Simulation summary

According to HSE06-D3(BJ)//r2SCAN+rVV10, the etch step (*Ge)2(*GeH)GeH + NF2(g) → (*Ge)2(*GeH)Ge• + NHF2(g) (NF2• taking H) on Ge(100)-(2×1), with one H on each dimer atom (1.28 nm² cell) (remark: not checked against measurements) has an E<sub>ads</sub> = E(surface + reactant) − E(surface) − E(reactant) of -0.12 eV, an overall reaction energy (isolated reactants to isolated products) of -0.17 eV, a reaction energy before product desorption (relative to isolated reactants) of -0.40 eV and an energy required to desorb the volatile reaction product of 0.23 eV.

At the r2SCAN+rVV10 on rev-vdW-DF2 geometries level, an ordered monolayer of the phosphonic acid C11H25O4P (R-PO(OH)2 → RPO3H* + ½ H2, R = 11-hydroxyundecyl) on Al(111) (clean surface) (3.63 molecules per nm², 1 per cell) (remark: not checked against measurements; a thicker slab binds a little more weakly) shows an energy change per molecule on reaction of the gas with the uncoated surface (negative if energy is released) of -3.43 eV.

According to LAK with a full core hole on r2SCAN geometries, an O atom (neighbours Ga at 1.95 Å (which has 4 O), Ga at 1.98 Å (5 O), Ga at 2.01 Å (5 O), Ga at 2.27 Å (5 O); 3.87 Å from the defect) at an O vacancy (charge +2; the missing O was bonded to 1 In and 2 Ga; nearest metals Ga at 2.4 Å, Ga at 2.6 Å, In at 2.6 Å, In at 3.0 Å and Ga at 3.1 Å) in amorphous oxide of In and Ga in the atomic ratio 1:5 (1 eV broadening, energy scale calibrated to ZnO's measured peak) (remark: such values missed their lab check; a learned potential made the glass; includes a lasting rearrangement of the glass) has a leading-edge position of the O K-edge XAS at σ<sub>abs</sub> = 0.25 Mb of 532.55 eV, a centroid energy of the O K-edge absorption spectrum between 528 and 548 eV of 538.78 eV, a location of the 1st of 3 maxima in the O K-edge absorption cross-section of 534.9 eV, an O K-edge NEXAFS peak energy (2nd peak out of 3) of 541.4 eV and a position of the 3rd of 3 oxygen K-edge X-ray absorption peaks of 546.1 eV.

At the rev-vdW-DF2 level, the band of the bend of OH bonded to Mg and Si (one mode per cell) at the reacting site after the step O-SiMe3* + MgCp2 → O-Mg(C5H5)* + Si(C5H5)Me3 (earlier: SiMe3(NMe2) binds at O-H and loses NMe2 as HNMe2) on (101) surface of α-cristobalite SiO<sub>2</sub> with 4.9 Q³ silanols/nm² (1.6 nm² cell) (remark: not checked against measurements; the product may have lower forms) shows an IR band intensity per simulation cell (electric field along the surface normal) of 48 km/mol.

According to HSE06 on r2SCAN geometries, an H atom (neighbours Zn at 1.64 Å (which has 3 O), Zn at 1.73 Å (3 O); nearest O at 2.58 and 2.68 Å) at an O vacancy with one H 3.9 Å away (charge 0; as H on metal; the missing O was bonded to 1 In and 3 Zn; the metals nearest to the vacant site are In at 1.9 Å, Zn at 1.9 Å, In at 2.4 Å, In at 2.6 Å and Zn at 3.2 Å) in amorphous oxide of In and Zn in the atomic ratio 1:2 (remark: a learned potential made the glass; it may ionize in a larger cell; this form is never the stable one in HSE06) has a s contribution to the local spin moment in the PAW sphere of 0.002 electrons.

According to transition-state theory on r2SCAN+rVV10, a single magnesium adatom at a close-packed step of Cu(100) (remark: this method missed its lab check on barriers) has a k<sub>terrace</sub> per path for hopping (T = 25 °C) of 3.4e+07 s⁻¹, a k<sub>terrace</sub> per path for hopping (T = 100 °C) of 3.6e+08 s⁻¹, a k<sub>terrace</sub> per path for hopping (T = 250 °C) of 5.2e+09 s⁻¹ and a k<sub>terrace</sub> per path for hopping (T = 400 °C) of 2.3e+10 s⁻¹.

According to optB88-vdW//rev-vdW-DF2, Si2Cl6 adsorbed on Co/Si-terminated CoSi(100) precovered with 2.6 Me-amd per nm² (1.56 nm² cell, Me-amd: N,N'-dimethylacetamidinate) (remark: the same calculation in rev-vdW-DF2 missed its lab check on clean surfaces) has an adsorption energy E<sub>ads</sub> (negative = bound) of -1.50 eV.

At the HSE level, the Al<sub>Mg</sub>-Li<sub>Mg</sub> complex in magnesium monoxide (in its lowest form at each charge) (remark: the supercell may bias an open shell's anisotropy; not checked against measurements) shows an algebraically smallest eigenvalue of P<sub>ij</sub>, the elastic dipole tensor, in the +1 charge state with E<sub>F</sub> at the valence-band edge (positive if the crystal expands) of -4.3 eV, an intermediate principal value of the force dipole tensor (elastic dipole, positive for dilation of the crystal) in the +1 charge state, E<sub>F</sub> at the valence band top of -4.2 eV and a highest principal component of the elastic dipole tensor, P<sub>max</sub> (charge state +1, Fermi level at the valence band maximum, positive for expansion of the host) of -2.3 eV.

At the GGA-PBEsol level, rock salt ZnO with Co on 8.33% of the cation sites (stress-free, one quasi-random Zn44Co4O48 cell) (remark: not checked against measurements) shows a unit-cell dimension a of 4.258 Å.

At the ωB97X-D3(BJ) level, gaseous Te(NH2)(OtBu)⁺ (doublet, cation of: amido(tert-butoxo)tellurium) shows a zero-point energy of 4.116 eV.

According to r²SCAN, F on O's site next to P on Si's site in HfSiO4 in I41/amd (charge 0) has a Bader atomic charge at a single O site (distance to defect centre: 1.5 Å) of -1.46 e, an O Bader charge (mean of 2 atoms, 1.8 Å from defect centre) of -1.45 e, a Bader atomic charge at a single Hf site (distance to defect centre: 2.7 Å) of 2.77 e, an O Bader charge (mean of 2 atoms, 3.1 Å from defect centre) of -1.48 e, an O Bader charge (mean of 2 atoms, 3.5 Å from defect centre) of -1.48 e and a Bader atomic charge at a single Hf site (distance to defect centre: 3.5 Å) of 2.75 e.

According to rev-vdW-DF2, the band of the Hf-O stretch of O bonded to two Hf (mixed with the antisymmetric Hf-O stretch of O bonded to four Hf; one mode per cell) at the reacting site after the step O-H* + Hf(OMe)4 → O-Hf(OMe)3* + MeOH on hydroxylated (-111) surface of monoclinic HfO<sub>2</sub> with 2.3 terminal OH/nm² and 2.3 bridging OH/nm² (1.3 nm² cell) (remark: the product may have lower forms) has a d<sub>avg</sub> of the bonds involved in the stretching mode of 2.066 Å.

According to HSE06 on r2SCAN geometries, an O atom (of a hydroxyl; neighbours Zn at 1.96 Å (which has 4 O), Zn at 2.00 Å (5 O), In at 2.29 Å (6 O); H at 1.020 Å; 1.02 Å from the defect) at interstitial H (charge +1; as a hydroxyl; nearest metals Zn at 2.4 Å, Zn at 2.4 Å, Zn at 2.5 Å, In at 2.7 Å and Zn at 2.8 Å) in In-Ga-Zn oxide (amorphous, 1:1:2 metal atomic ratio) (remark: such values missed their lab check; a learned potential made the glass; includes a lasting rearrangement of the glass) has a ¹⁷O NMR quadrupolar coupling parameter C_Q of -3.40 MHz and an EFG tensor asymmetry of 0.76.

According to rev-vdW-DF2, the surface step Si<sub>3</sub>H<sub>8</sub>* + F* → SiH<sub>3</sub>SiH<sub>2</sub>SiH<sub>2</sub>* + HF* on Si-terminated tetragonal MoSi<sub>2</sub>(112) with 14.5 F per nm² already adsorbed (1.24 nm² cell) (remark: the layer has a lower arrangement that the search missed; the barrier may be far too high, as the path may not begin at the reactant's lowest pose; the surface itself rearranges; the layer rearranges into a higher form than its reference, and a lower one may exist; may include a further rebuilding of the surface) has a Si-H bond length in the transition state (breaking bond) of 2.00 Å, a H-F bond length in the transition state (forming bond) of 1.14 Å, a modulus of the imaginary harmonic frequency of the transition structure on a rigid slab of 555 cm⁻¹, a transition-state net Bader charge of the adsorbate of -0.03 e and a zero-point vibrational energy correction to the forward reaction barrier of -0.07 eV.

According to r²SCAN, the Si<sub>Ga</sub>-Zn<sub>Ga</sub> complex in beta-gallium sesquioxide (charge 0, on the Ga site with 4 O at 1.84 to 1.87 Å) has a Bader charge of one O atom 3.0 Å from the defect center (higher value of the 2 types at that distance) of -1.30 e, a Bader atomic charge at a single O site (distance to defect centre: 3.3 Å) of -1.29 e, a Bader atomic charge at a single O site (distance to defect centre: 3.6 Å) of -1.30 e, a Bader atomic charge at a single Ga site (distance to defect centre: 3.6 Å) of 1.99 e, a Bader atomic charge at a single Ga site (distance to defect centre: 4.2 Å) of 2.00 e and a Ga Bader charge (mean of 2 atoms, 4.5 Å from defect centre) of 1.92 e.

According to HSE, V<sub>B</sub> in boron nitride in No. 216 (net spin 2 μB at charge +1 and 3 μB at charge 0, in a metastable form at charge +1) (remark: may be a broken-symmetry spin state) has a (+1/0) level relative to the valence band maximum of 0.21 eV and a (+1/0) level's depth below the conduction band minimum of 5.58 eV.

According to G0W0@ωB97X-D3(BJ)//ωB97X-D3(BJ), gaseous LaCl3(NCMe) (name: (acetonitrile)trichlorolanthanum) (remark: not checked against measurements) has an electron binding energy of occupied level 13, numbered downward from the highest with degenerate levels taken together of 30.9 eV.

According to HISS, a single arsenic vacancy near the interface of fully strained In<sub>0.5</sub>Ga<sub>0.5</sub>As on (001)-oriented InP (0.8 Å into the In0.5Ga0.5As from interface 1) (remark: one site in one model; a metastable level in HSE06; the same calculation in HSE06 missed its lab check) has a (+3/+2) charge transition level above the VBM of In<sub>0.5</sub>Ga<sub>0.5</sub>As of 0.13 eV.

According to r2SCAN+rVV10, a C atom (bonded to 3 H and N; one of 2 alike) of intact adsorbed SiH3(NMe2) on adsorbate-free Mo (110) facet (coverage 0.89 per nm²) (remark: at best metastable, as a reacted form is lower) has a shortest C–H bond length of 1.09 Å, a C-H bond length (max) of 1.10 Å, a C-N bond distance of 1.47 Å and a height along the surface normal, measured from the adsorbate-free slab's topmost heavy atom of 3.1 Å.

According to LAK with a full core hole on r2SCAN geometries, an O atom (neighbours Ga at 1.82 Å (which has 4 O), Ga at 1.84 Å (4 O), Ga at 2.11 Å (5 O)) in In-Ga-Zn oxide (amorphous, 1:4:1 metal atomic ratio) (defect-free, quenched sample 2, 1 eV broadening, energy scale calibrated to ZnO's measured peak) (remark: not checked against measurements; a learned potential made the glass) has a maximum cross-section σ<sub>max</sub> of the 1st of 2 O K-edge absorption peaks of 1.19 Mb and an O K-edge XAS peak cross-section (peak 2 of 2) of 0.81 Mb.

According to r2SCAN+rVV10, Ga single atom + V_Se(top) + V_Se(bottom), nearest pair, in free-standing 1T-HfSe<sub>2</sub> monolayer (at the transition state for passing through) has an atom–sheet distance, measured from the sheet's mid-plane of 0.02 Å, a net Bader charge of Ga of -0.46 e, a shortest Ga-Hf distance of 2.58 Å and an energy required to deform the sheet of 0.73 eV.

At the r2SCAN+rVV10 level, the reaction O-H* + O-TiCl3* → (O)2TiCl2* + HCl (later ligand exchange; following O-H* + TiCl4 → O-TiCl3* + HCl; the grafted Ti is bonded to one O and two OH of the surface) on hydroxyl-covered (0001) face of hexagonal La<sub>2</sub>O<sub>3</sub> with an areal density of 10.0 OH nm⁻² (1.20 nm² cell) (remark: not checked against measurements) shows a reaction energy to the separated products of 1.53 eV.

According to r2SCAN on HSE06 geometries, Mn on Ti's site in rutile TiO2 in P42/mnm (charge +1, spin 2, about C1 symmetry, nucleus: Mn with 6 O at 1.86 to 1.96 Å, part of the defect and with the most spin) (remark: transition-metal guests' couplings missed their lab check; a lower, rearranged state exists; the orbital term is left out, and may be large) has an A<sub>iso</sub>(⁵⁵Mn) of -90.1 MHz and a uniaxial hyperfine parameter b of manganese-55 (defined by A∥ = a + 2b) of 1.50 MHz.

At the DFT-LDA level, vacancy-compensated Gd-doped HfO<sub>2</sub> in the antipolar Pbca structure, 6.25% Gd on cation sites, 1.56% V_O on O sites (clamped to the polar phase's (001) plane at -2% biaxial strain, in its own lowest orientation, one quasi-random Hf30Gd2O63 cell) (remark: not checked against measurements) shows a shortest lattice parameter of the pseudocubic cell of 4.896 Å, a middle pseudocubic lattice parameter of 5.095 Å and a longest edge of the pseudocubic cell of 5.208 Å.